Calculated properties

ordered Ge0.6Sn0.4Se0.2Te0.8 [I4mm, #107] by r2SCAN (remark: without LO-TO splitting) => top optical phonon 182 cm-1